Crystal; Symmetry; Method; Formation energy per atom [eV per atom]
CuNCO; Cmcm; r²SCAN+D3(BJ); 0.34
Cs₃RbN₆I₂; No. 75; HSE06; -0.64
aluminum silicide (Al₅Si); No. 189; PBEsol; 0.07
ZnIn₄As₄S; No. 160; PET-OMat-S (machine-learned potential); -0.30